Formula; Space group; Method; Remark; Calculated Eg (with SOC) [eV]
LaAu4; I4/mmm, No. 139; r2SCAN; -; 0.00
Zr3Te4S2; P3m1, No. 156; HSE06; -; 0.00
Zr3SnO; Cmcm, No. 63; r2SCAN; -; 0.00
TbZnSn2; P4/nmm, No. 129; r2SCAN; 4f levels left out; 0.00
InZrTe; I4/mmm, No. 139; HSE06; -; 0.00
ScMgAu2Si2; P-6m2, No. 187; r2SCAN; -; 0.00
CaAu2Si2; P4/nmm, No. 129; r2SCAN; -; 0.00
shandite Ni3Pb2S2; -; HSE06; -; 0.00